We ran PBEsol on r2SCAN geometries on C on O's site (in the electrode's outer plane that the polarization points towards; nearest its centre are C at 0.0 Å, W at 1.9 Å and W at 1.9 Å) in a stack of W(001)/orthorhombic Hf0.5Zr0.5O2/W(001) stack with 6.0 extra O atoms per nm² (remark: atoms' shifts narrowly missed their lab check; one small model of the interface; the stack has a lower, rebuilt form; atoms move off their sites) and found that its defect-induced initial-state W 4f binding-energy shift for one atom 1.9 Å from the defect center (lower-valued of 2 site types at that distance) is -0.18 eV, its defect-induced chemical shift of the tungsten 4f binding energy (initial state, one atom, higher-valued of 2 environments at 1.9 Å from the defect centre) is 0.06 eV, its change in W 4f binding energy on introducing the defect (initial-state model, 2-atom average at 2.2 Å from the defect centre) is 0.31 eV, its O 1s ΔBE due to the defect (initial state, single atom, r = 2.7 Å from the defect centre) is 0.01 eV, its O 1s ΔBE due to the defect (initial state, single atom, r = 3.0 Å from the defect centre) is 0.03 eV and its O 1s ΔBE due to the defect (initial state, single atom, r = 3.1 Å from the defect centre) is 0.38 eV.
We ran PBEsol on r2SCAN geometries on interstitial O (2.5 Å into the electrode from the electrode's outer plane; nearest its centre are O at 0.0 Å, W at 1.9 Å and W at 1.9 Å) in a stack of W(110)/m-HfO2(010)/W(110) MIM stack (remark: atoms' shifts narrowly missed their lab check; one small model of the interface) and found that its W 4f ΔBE due to the defect (initial state, single atom, r = 3.4 Å from the defect centre) is 0.01 eV, its change in W 4f binding energy on introducing the defect (initial-state model, 2-atom average at 3.5 Å from the defect centre) is 0.03 eV, its change in W 4f binding energy on introducing the defect (initial-state model, 3-atom average at 3.7 Å from the defect centre) is 0.02 eV, its defect-induced initial-state W 4f binding-energy shift for one atom 3.8 Å from the defect center (lower-valued of 2 site types at that distance) is 0.00 eV and its defect-induced chemical shift of the tungsten 4f binding energy (initial state, one atom, higher-valued of 2 environments at 3.8 Å from the defect centre) is 0.06 eV.